r²SCAN+rVV10 gives Sn2GeI6 [P-31m, trigonal] a m*_DOS (electrons) of 0.42 m0, a N_c at room temperature of 6.8e+18 cm^-3, an energy difference between the first and second conduction bands of 0.54 eV, a m_h of 1.2 m0, a valence band DOS mass of 3.2 m0 and an effective DOS N_v (T = 300 K) of 1.4e+20 cm^-3.
r²SCAN+U predicts that red bronze KMo3O9 [C2/m, monoclinic] has a m*_DOS (electrons) of 7.4 m0, a N_c at room temperature of 5.1e+20 cm^-3, an energy separation to the next conduction band of the same spin of 0.67 eV, a m_h of 0.94 m0, a valence band DOS mass of 3.5 m0 and an effective DOS N_v (T = 300 K) of 1.6e+20 cm^-3.
r²SCAN+rVV10 predicts that K3Ac3PaS8 [R-3m] has a m*_DOS (electrons) of 0.88 m0, a N_c at room temperature of 2.1e+19 cm^-3, an energy separation to the next conduction band of the same spin of 0.25 eV, an opposite-spin CB edge relative to the overall CB minimum of 0.08 eV, a valence band DOS mass of 11 m0 and an effective DOS N_v (T = 300 K) of 8.5e+20 cm^-3.
r2SCAN predicts that NaSeO2Cl [P2_1/m, monoclinic] has a m*_DOS (electrons) of 2.3 m0, a N_c at room temperature of 8.8e+19 cm^-3, an energy difference between the first and second conduction bands of 1.56 eV, a m_h of 4.0 m0, a valence band DOS mass of 7.6 m0 and an effective DOS N_v (T = 300 K) of 5.3e+20 cm^-3.
r²SCAN+rVV10 predicts that VHBrCl6 [P1, triclinic] has a m*_DOS (electrons) of 13 m0, a N_c at room temperature of 1.2e+21 cm^-3, an energy separation to the next conduction band of the same spin of 0.00 eV, a m_h of 3.3 m0, a valence band DOS mass of 7.4 m0 and an effective DOS N_v (T = 300 K) of 5.1e+20 cm^-3.
r²SCAN+U gives CrVMoO6 [P4_2nm, tetragonal] a m*_DOS (electrons) of 1.6 m0, a N_c at room temperature of 5.1e+19 cm^-3, an energy separation to the next conduction band of the same spin of 0.70 eV, an opposite-spin CB edge relative to the overall CB minimum of 1.15 eV, a m_h of 2.6 m0 and a valence band DOS mass of 10 m0.
r²SCAN+rVV10 gives Pd(BF4)F [C2/c, monoclinic] a m*_DOS (electrons) of 24 m0, a N_c at room temperature of 3e+21 cm^-3, an energy difference between the first and second conduction bands of 0.37 eV, a m_h of 21 m0, a valence band DOS mass of 27 m0 and an effective DOS N_v (T = 300 K) of 3.5e+21 cm^-3.
r²SCAN+rVV10 predicts that CsLi3Np2S6 [C2/m, monoclinic] has a m*_DOS (electrons) of 14 m0, a N_c at room temperature of 1.3e+21 cm^-3, an energy separation to the next conduction band of the same spin of 0.02 eV, a m_h of 2.1 m0, a valence band DOS mass of 3.0 m0 and an effective DOS N_v (T = 300 K) of 1.3e+20 cm^-3.
r²SCAN+rVV10 gives SrAl2Te4 [I4/m, tetragonal] a m*_DOS (electrons) of 0.41 m0, a N_c at room temperature of 6.6e+18 cm^-3, an energy difference between the first and second conduction bands of 1.16 eV, a m_h of 0.52 m0, a valence band DOS mass of 0.70 m0 and an effective DOS N_v (T = 300 K) of 1.5e+19 cm^-3.
r2SCAN predicts that FeSn3Se [Pm-3m] has a m*_DOS (electrons) of 0.92 m0, a N_c at room temperature of 2.2e+19 cm^-3, an energy difference between the first and second conduction bands of 0.42 eV, a m_h of 0.69 m0, a valence band DOS mass of 1.4 m0 and an effective DOS N_v (T = 300 K) of 4.1e+19 cm^-3.
r²SCAN+U gives Na2Mn(SO4)2 [C2/c, monoclinic] a m*_DOS (electrons) of 0.56 m0, a N_c at room temperature of 1.1e+19 cm^-3, an energy separation to the next conduction band of the same spin of 0.36 eV, a m_h of 9.4 m0, a valence band DOS mass of 12 m0 and an effective DOS N_v (T = 300 K) of 1.1e+21 cm^-3.
r²SCAN+rVV10 predicts that GaPCl [R-3m] has a m*_DOS (electrons) of 0.73 m0, a N_c at room temperature of 1.6e+19 cm^-3, an energy difference between the first and second conduction bands of 1.06 eV, a m_h of 0.78 m0, a valence band DOS mass of 1.9 m0 and an effective DOS N_v (T = 300 K) of 6.4e+19 cm^-3.